| Compound | Symmetry | Case | Theory | Remark | Result |
|---|---|---|---|---|---|
| Cu3Au-type Ni₃Sn | - | (111) facet, t_film = 4.2 Å | PBEsol | - | average DOS within approximately ±0.2 eV of the Fermi level 1.601 states/eV per atom |
| Y4CuIn | P21/m | (110) surface, 8.3 Å film | HISS | - | average DOS within approximately ±0.2 eV of the Fermi level 0.684 states/eV per atom |
| rhombohedral SrMg₂Cu₂Sn₂ | R-3m, #166 | - | TM | - | average DOS within approximately ±0.2 eV of the Fermi level 0.238 states/eV per atom |
| Sc2SiSe | R-3m | (11-20) surface, 7.6 Å film | BEEF-vdW | - | average DOS within approximately ±0.2 eV of the Fermi level 0.384 states/eV per atom |
| monoclinic Ba₃Pd₃Cu | C2/m, #12 | (001) facet, t_film = 14.9 Å | r2SCAN | - | average DOS within approximately ±0.2 eV of the Fermi level 0.306 states/eV per atom |
| hexagonal V₄AuSiC₂ | P-6m2, #187 | (11-20) facet, t_film = 5.8 Å | vdW-DF-C09 | - | average DOS within approximately ±0.2 eV of the Fermi level 0.907 states/eV per atom |
| orthorhombic SrPtGa₃ | Cmcm, #63 | - | rev-vdW-DF2 | - | average DOS within approximately ±0.2 eV of the Fermi level 0.311 states/eV per atom |
| TaW2S4Se2 | Cm | sheet, 2 layers | SCAN+rVV10 | - | average DOS within approximately ±0.2 eV of the Fermi level 0.337 states/eV per atom |
| BaAu3Si | R3m | (11-20) surface, 16.9 Å film | PBEsol | doubtful: the cells may differ in a second way, such as a distortion that only some of them made, so their differences needn't come from the stated change | average DOS within approximately ±0.2 eV of the Fermi level 0.377 states/eV per atom |
| orthorhombic Fe₃Al₂B₂ | Cmmm, #65 | (110) facet, t_film = 14.2 Å | r2SCAN | - | average DOS within approximately ±0.2 eV of the Fermi level 0.472 states/eV per atom; spin polarisation near the Fermi level 3.37 %; largest local magnetic moment (spin contribution) 2.415 Bohr magnetons |
| tetragonal MgPt₅Pd₂ | I4/mmm, #139 | (100) facet, t_film = 9.7 Å | r2SCAN+SOC | - | average DOS within approximately ±0.2 eV of the Fermi level 1.071 states/eV per atom |
| Pt₂PdIn₄ | - | (10-11)-oriented slab, thickness: approx. 7 Å, indexing: ordered cell | r2SCAN | doubtful | average DOS within approximately ±0.2 eV of the Fermi level 0.379 states/eV per atom |
| Sc2NiAl4Si2 | - | (001) film, about 9 Å thick (on the ordered crystal's own axes), with Hf for the outermost Sc | optB88-vdW | - | average DOS within approximately ±0.2 eV of the Fermi level 0.482 states/eV per atom |
| CrB-type niobium monoboride | Cmcm, #63 | (100) facet, t_film = 9.8 Å | HSE06 | - | average DOS within approximately ±0.2 eV of the Fermi level 0.321 states/eV per atom |
| β-tantalum heminitride | - | (10-11) facet, t_film = 6.7 Å | PBEsol | - | average DOS within approximately ±0.2 eV of the Fermi level 0.715 states/eV per atom |
| trigonal Y₃PTe₂ | P-3m1, #164 | (10-10) facet, t_film = 10.7 Å | SCAN+rVV10 | - | average DOS within approximately ±0.2 eV of the Fermi level 0.523 states/eV per atom |
| trigonal La₂Pd₆Al | P-3m1, #164 | (10-10) facet, t_film = 9.9 Å | HSE06 | - | average DOS within approximately ±0.2 eV of the Fermi level 0.356 states/eV per atom |
| hexagonal LaZnSi | P6₃/mmc, #194 | (11-20) facet, t_film = 6.3 Å | HSE12s | - | average DOS within approximately ±0.2 eV of the Fermi level 0.507 states/eV per atom |
| rhombohedral Pt₂NiAl₄ | R-3m, #166 | (10-10) facet, t_film = 3.6 Å | HSE06 | - | average DOS within approximately ±0.2 eV of the Fermi level 0.391 states/eV per atom |
| orthorhombic CaAgGe₂ | Pnma, #62 | (010) facet, t_film = 10.8 Å | HSE06 | - | average DOS within approximately ±0.2 eV of the Fermi level 0.311 states/eV per atom |
| BaSr₂In₃ | - | (101)-oriented slab, ~8 Å thick ({310} of the parent cubic lattice) | r2SCAN | - | average DOS within approximately ±0.2 eV of the Fermi level 0.604 states/eV per atom |
| tetragonal MgTaN₂ | I4₁/amd, #141 | (101) facet, t_film = 3.8 Å | MS-B86bl | - | average DOS within approximately ±0.2 eV of the Fermi level 0.511 states/eV per atom |
| rhombohedral Ti₂Mo₅ | R-3m, #166 | (0001) facet, t_film = 19.1 Å | rMS-RPBEl | - | average DOS within approximately ±0.2 eV of the Fermi level 0.879 states/eV per atom |
| La2Pt2Au | P4/mbm | (101) surface, 12.1 Å film | PBEsol | doubtful | average DOS within approximately ±0.2 eV of the Fermi level 0.583 states/eV per atom |
| tetragonal WFe₂Al | P4/mmm, #123 | (110) facet, t_film = 12.1 Å | optB86b-vdW | - | average DOS within approximately ±0.2 eV of the Fermi level 1.018 states/eV per atom |
| tetragonal Hf₂Ni | I4/mcm, #140 | - | LDA | - | average DOS within approximately ±0.2 eV of the Fermi level 1.029 states/eV per atom |
| cubic Fr₂NbBr₆ | Fm-3m, #225 | - | PBEsol | - | average DOS within approximately ±0.2 eV of the Fermi level 1.135 states/eV per atom; G_Hill 5.97 GPa; Hill Young's modulus E_H 15.24 GPa; C11 17.05 GPa; C12 8.45 GPa; C44 7.45 GPa |
| monoclinic ZrWMoN₂ | Cc, #9 | - | r2SCAN | - | average DOS within approximately ±0.2 eV of the Fermi level 0.383 states/eV per atom |
| tetragonal disilicon carbide (Si₂C) | I4₁/amd, #141 | (110) facet, t_film = 6.9 Å | r2SCAN | - | average DOS within approximately ±0.2 eV of the Fermi level 0.178 states/eV per atom |
| tetragonal Ir₈Al | I4/mmm, #139 | (001) facet, t_film = 7.7 Å | PBEsol | - | average DOS within approximately ±0.2 eV of the Fermi level 1.224 states/eV per atom |
| tetragonal ZrAg₄ | I4/m, #87 | (110) facet, t_film = 9.2 Å | PBEsol | - | average DOS within approximately ±0.2 eV of the Fermi level 0.599 states/eV per atom |
| Sc₅GeS₄ | - | (110)-oriented slab, thickness ≈ 12 Å, indexed as {210} in the underlying cubic cell, Lu substituted for the outermost Sc | r2SCAN | - | average DOS within approximately ±0.2 eV of the Fermi level 0.457 states/eV per atom |